When cubic GaLu₃C (Pm-3m) is calculated with HSE06, the DOS within ~0.2 eV of E_F is 0.077 states/eV per atom.
We ran PET-OMAD-S (machine-learned potential) on rhombohedral CaLi₄Sb₂ (R-3m) and found that its ΔE_f is -0.78 eV per atom.
When monoclinic HgMgSeTe (Cm) is calculated with r2SCAN, the ΔE_f is -0.71 eV per atom.
When rhombohedral Zn₂CdAs₂ (R-3m) is calculated with HSE06, the DOS within ~0.2 eV of E_F is 0.147 states/eV per atom.